lutetium molybdenum oxide Lu2MoO5 [P4/m, No. 83]
functional: r2SCAN meta-GGA
K0: 171 GPa

nickel iron selenide NiFe2Se3 [P-1, No. 2]
functional: r²SCAN+rVV10
net spin moment: 0.0 μB/atom

cobalt aluminum sulfide Co2Al2S5 [P3m1, No. 156]
functional: r²SCAN+rVV10
V/N: 18 Å³ per atom

manganese aluminum oxide MnAl2O5 [Cmcm, No. 63]
functional: r2SCAN meta-GGA
Debye velocity vD: 6.08 km s⁻¹
highest acoustic velocity v_max over all propagation directions: 10.22 km s⁻¹
slowest speed of sound in any crystal direction: 4.47 km s⁻¹
characteristic acoustic impedance of the polycrystalline material: 38.6 MRayl
Cahill minimum thermal conductivity κ_min at 300 K: 1.64 W/m·K